Computed values

| Formula | Symmetry | Method | Result |
|---|---|---|---|
| HfMnAs | Pnma | r²SCAN | E_f -0.8 eV atom⁻¹ |
| Zn2SbBF4 | P212121 | r2SCAN+rVV10 with independent particles and HSE06's gap | high-frequency dielectric constant ε_∞ in the independent-particle approximation 4.18; reciprocal dispersive power 11.5; spread of the absorption onset energy E_onset between polarisations 0.07 eV; absorption coefficient at 589 nm 0.00 per μm |
| Ba4Sb4I3 | I4/mmm, No. 139 | r²SCAN | flat-surface absorptance averaged over the solar spectrum 51 %; localized surface plasmon resonance quality factor −ε_1/ε_2 at 633 nm 0.00; reflectance at 633 nm 42 %; light transmittance τ_v of a layer of thickness 10 nm under daylight illumination 67 % |
| CaPb4(PO4)3(OH) | P63, No. 173 | r²SCAN | magnetic moment 0.0 μB per atom |
| PtThTe | P4/nmm, No. 129 | GGA-PBEsol | e-ph-limited resistivity at 300 K, minimised over current direction 19.21 uOhm cm; electrical resistivity anisotropy ratio (max/min) 5.95; phonon-limited electrical resistivity at 77 K from the Ziman formula 5.71 uOhm cm; temperature coefficient of the phonon-limited resistivity at 300 K 0.34 % per K; τ_Drude(300 K) 18.0 fs; DFT-PBEsol intraband plasma frequency 3.19 eV |
| KBi | Pmma, No. 51 | vdW-DF-cx | atomic volume 34 Å³ per atom |
| cubic strontium fluoride | - | DD-r2SCANH with spin-orbit coupling | DD-r²SCANH E_g(min. direct) − E_g(fundamental) 0.05 eV |
| ordered Sr0.5Ca0.5AlGe | P-6m2, No. 187 | linear response in PBEsol | EPC constant λ 0.48 |
| ZnTlAs | P63/mmc, No. 194 | r²SCAN | computed energy band gap 0.0 eV |
| hexagonal lithium iodide | - | GGA-PBEsol | magnetic moment 0.0 μB per atom |
| NaSr3F6 | R-3m, No. 166 | r2SCAN, for the best-conducting or the mean polarisation | interband onset energy (interband ε₂ = 1, best-conducting or average polarisation) 10.40 eV; lowest plasmon energy (best-conducting or mean polarization) 1.72 eV |
| Ti3Ni16Ru4P6 | R3m, No. 160 | r2SCAN, from the Fermi surface | average unscreened plasma frequency 0.92 eV |